Computed values

At the r²SCAN+rVV10 level, monoclinic Na<sub>4</sub>PbGe<sub>2</sub>Te<sub>6</sub> (space group C2) shows a heat of formation of -0.68 eV per atom.